Simulation summary

Task: estimate the r2SCAN result for Cs3KFeCrO8 in P3m1.
Answer: ⁵⁷Fe quadrupole splitting 0.14 mm/s

Task: estimate the r2SCAN result for Cs2FeO4 in Pnma.
Answer: ⁵⁷Fe quadrupole splitting 0.06 mm/s